1. uncovered (111) face of platinum, surface Pt atom (bonded to H and 9 Pt, and to C of the adsorbate; 0.2 Å above the adsorbate-free surface's top heavy atom) beside reacted dicobalt hexacarbonyl tert-butylacetylene (split into C12H9Co2O6 (on Pt) and H (on Pt)), coverage 0.94 per nm²: r2SCAN ΔSCF on r2SCAN+rVV10 geometries (remark: its lab check passed, but had no case like this; other products may be lower) core-level Pt 4f7/2 binding energy (from the Fermi level, calibrated to one measured line) 71.35 eV, core-level Pt 4f7/2 binding-energy shift (relative to the substrate's own line) 0.29 eV, initial-state part of the Pt 4f7/2 shift (relative to the substrate's own line) -0.07 eV, final-state (screening) part of the Pt 4f7/2 shift (relative to the substrate's own line) 0.36 eV